Computed values

Compound	Symmetry	Case	Method	Remark	Formation energy [eV atom⁻¹]
monoclinic Zr2CoNi	#11	-	SevenNet-0 (machine-learned potential)	-	-0.38
Cu2InSb	Pmc21	-	DFT-PBEsol	-	0.05
rhombohedral BaSb2AlGaO7	#146	-	DFT-HSE06	-	-2.20
hexagonal Rh2Al5	#194	-	BLYP	doubtful: it includes the strain energy of another functional's geometry	-0.77
YHfSb	P4/nmm	-	DFT-HSE06	doubtful: it includes the strain energy of another functional's geometry	-0.88
tetragonal TiVGe	#129	-	DFT-HSE06	doubtful: it includes the strain energy of another functional's geometry	-0.69
tetragonal Al2SiS	#122	-	DFT-HSE06	-	-0.43
TaRu2Ge	I4/mmm	-	DFT-PBEsol	-	-0.37
cubic Y3ScAl4	#229	-	DFT-r2SCAN	-	-0.44
tetragonal HfSn3Te4	#107	-	r2SCAN+rVV10	-	-0.18
Ca2ScCu9	C2/m	-	vdW-DF2	doubtful: it includes the strain energy of another functional's geometry	-0.14
Ta4RuRh3Ga2Al2	Imm2	-	DFT-PBEsol	doubtful: it relaxed to a cell whose proportions differ from the given one's by over 8%	-0.52
hexagonal Zr6GaBi2	#189	-	DFT-PBEsol	-	-0.50
orthorhombic Zn3NiO4	#65	-	RPA@r2SCAN	not the ground state	-1.51
hexagonal BaPtZn	#194	-	DFT (LDA)	doubtful: it includes the strain energy of another functional's geometry	-0.57
Y3Ag2Si4	C2/m	-	DFT-r2SCAN	-	-0.66
γ-H4NBr	-	2D slab, 1 ML	DFT (LDA)	doubtful: it includes the strain energy of another functional's geometry	-0.75
tetragonal Mg2Y3Sc	#123	-	MACE-MPA-0 (machine-learned potential)	-	-0.05
rhombohedral lead metastannate (PbSnO3)	#148	-	DFT (LDA)	doubtful: it includes the strain energy of another functional's geometry	-1.63
monoclinic Ti2W2C3	#12	-	DFT-r2SCAN	-	-0.63
RbCu2I3	Pnma	-	SCAN+rVV10	doubtful: it includes the strain energy of another functional's geometry	-0.84
TiNb2N3	P-6m2	-	DFT-PBEsol	-	-1.42
TiAg2Al	P4/mmm	-	DFT-r2SCAN	-	-0.03
ScZr4Cu	P4/mmm	-	vdW-DF-cx	doubtful: it includes the strain energy of another functional's geometry	-0.04